Simulation summary

Q: What does r2SCAN+rVV10 give for the reaction CH3* + H* → CH4(g) (recombinative desorption) at two bonded surface atoms (Ga-CH3 and N-H) on otherwise clean GaN(10-10) under −3.0% in-plane strain (surface supercell of 1.24 nm²)?
A: The Bader charge of the reacting Ga atom at the transition state is 1.67 e, the Bader charge of the reacting N atom at the transition state is -1.63 e, the Bader charge of the reacting H atom at the transition state is 0.35 e and the Bader charge of the reacting C atom at the transition state is -0.48 e.